Task: estimate the PBEsol result for the (010) surface of monoclinic HfO2 [P21/c] (10.3 Å film).
Answer: EA 1.74 eV
Experimentally, HfO2 (phase not stated) has an electron affinity of 2.7 eV.

Q: What does RPBE give for the (010) surface of CuGaSeTe [Cc] (12.5 Å film)?
A: The EA is 3.74 eV.

Task: estimate the PBEsol result for the (010) facet of Ag2Se (silver(I) selenide) [Cmcm, #63] (t_film = 11.6 Å).
Answer: EA 4.40 eV

Q: What does HSE06@PBE give for the (11-20) surface of Mg2PBr [R3m] (8.5 Å film)?
A: The EA is 3.80 eV.

Task: estimate the PBEsol result for ZnMgO2(11-20) [P3m1, #156] (t_film = 9.8 Å).
Answer: EA 3.67 eV

Task: estimate the rev-vdW-DF2 result for a 2D sheet of 1T-hafnium(IV) selenide [P-3m1, #164] (5 ML).
Answer: EA 5.34 eV

Q: What does PBE+D3(BJ) give for Ge3Si(10-10) [P63mc, #186] (13.6 Å slab, dangling bonds saturated with H)?
A: The EA is 3.66 eV.

Q: What does PBE+D3(BJ) give for Zn3CdS4(11-20) [P3m1, #156] (t_film = 5.9 Å)?
A: The EA is 3.35 eV.

Q: What does r2SCAN give for PtK2Si2(11-20) [P-3m1, #164] (t_film = 11.5 Å)?
A: The EA is 3.41 eV.

Task: estimate the PBEsol result for the (010) surface of SnGe [Imm2] (13.1 Å film, hydrogen-capped).
Answer: EA 4.08 eV

Task: estimate the rev-vdW-DF2 result for a 2D sheet of Ge2SbBiS5 [P3m1, #156] (2 ML) (remark: doubtful).
Answer: EA 5.26 eV

Q: What does HSE06@PBE give for ilmenite-type lithium metatantalate(11-20) (t_film = 7.9 Å)?
A: The EA is 2.24 eV.

Q: What does PBE give for a substitutional Mo impurity at the Ir site in a sheet of IrCoCl6 (1 in every 4 substituted)?
A: The EA is 5.40 eV.

Task: estimate the LDA result for a 2D sheet of rucklidgeite (Bi2PbTe4) [R-3m, #166] (2 ML).
Answer: EA 4.57 eV

Q: What does PBEsol give for a 2D sheet of Al6Se5S?
A: The EA is 3.97 eV.

Task: estimate the PBE+D2 result for w-boron nitride(10-10) [P63mc, #186] (t_film = 11.1 Å).
Answer: EA 2.59 eV
When BN (cubic, F-43m) is measured, the electron affinity is -0.3 eV.

Q: What does PBE give for SnPbSTe(11-20) [R3m, #160] (t_film = 8.8 Å)?
A: The EA is 3.59 eV.

Q: What does PBEsol give for the (110) surface of Si2N2O [Cmc21] (14.1 Å film)?
A: The EA is 3.04 eV.

Task: estimate the TPSS result for Ag2BrI(11-20) [R3m, #160] (t_film = 8.9 Å).
Answer: EA 4.01 eV

Task: estimate the PBE+D3(BJ) result for rhombohedral aluminium carbide(11-20) (t_film = 8.4 Å).
Answer: EA 3.71 eV

Q: What does LDA give for Pb5S4Se(010) [Immm, #71] (t_film = 11.9 Å)?
A: The EA is 3.66 eV.

Q: What does PBEsol give for AlScN2(11-20) [R-3m, #166] (t_film = 7.6 Å)?
A: The EA is 3.31 eV.

Q: What does PBEsol give for InAlO3(10-10) [P63/mmc, #194] (t_film = 11.3 Å)?
A: The EA is 4.29 eV.

Q: What does HSE06@PBE give for AlGaInN3(010) [Cm, #8] (t_film = 9.8 Å)?
A: The EA is 3.74 eV.